Computed values

Within DFT-r2SCAN, γ-Si3N4 [Fd-3m] (+1.5% biaxial strain in the (001) plane, other dimensions held) (remark: doubtful) is found to have a hole mass (harmonic mean over directions) of 0.758 m_e.

Within DFT-r2SCAN, CdHgTe2 [P3m1] (remark: doubtful: the gap is so narrow that the bands may be inverted) is found to have a hole mass (harmonic mean over directions) of 0.087 m_e.

zirconium titanate [Cmmm] was studied in DFT-PBEsol, where its hole mass (harmonic mean over directions) equals 1.994 m_e.

Within DFT-PBEsol, GeSi5N8 [R-3m] (at 9 GPa) (remark: doubtful) is found to have a hole mass (harmonic mean over directions) of 1.061 m_e.

Within DFT (LDA), InGa₃Al₂N₆ [P3m1] is found to have a hole mass (harmonic mean over directions) of 0.577 m_e.

Within DFT-PBE, PbNb2O6 [R3] is found to have a hole mass (harmonic mean over directions) of 2.206 m_e.

Within LAK, LaLuSc₂O₆ [P3̄m1] (ε_biax = -0.5% in the (0001) plane) is found to have a hole mass (harmonic mean over directions) of 2.004 m_e.

CaSrTi₂O₆ [Amm2] ((001) plane strained biaxially by -3%, remaining dimensions unchanged) was studied in r2SCAN+D3(BJ)-ATM, where its hole mass (harmonic mean over directions) equals 1.164 m_e, its energy relative to the unstrained cell equals 31.88 meV/atom and its mean in-plane stress, positive in tension equals -15.71 GPa.

magnesium titanate [P4mm] was studied in rev-vdW-DF2 (remark: doubtful), where its hole mass (harmonic mean over directions) equals 1.421 m_e.

CdZnSeTe [Pm] was studied in PBEsol+D3, where its hole mass (harmonic mean over directions) equals 0.187 m_e.

Si2N2O [Cmc21] was studied in DFT-PBE, where its hole mass (harmonic mean over directions) equals 2.304 m_e.

Na₂TiMoO₆ [R3] (ε_biax = -3% in the (0001) plane) was studied in DFT-PBEsol (remark: doubtful), where its hole mass (harmonic mean over directions) equals 2.250 m_e.

Ba₂TiSnO₆ [Amm2] ([001] axis strained uniaxially by +1.6%) was studied in DFT-PBEsol (remark: doubtful), where its hole mass (harmonic mean over directions) equals 1.093 m_e.

Within DFT-PBE, Mg₂Cd₂P₂BrCl [C2] (remark: doubtful) is found to have a hole mass (harmonic mean over directions) of 0.856 m_e.

PbPTe₃ [P2₁/c] was studied in DFT-PBEsol, where its hole mass (harmonic mean over directions) equals 0.356 m_e.

Within BLYP, NaCu₃O₂ [R3̄m] (at 2.5 GPa) is found to have a hole mass (harmonic mean over directions) of 0.767 m_e.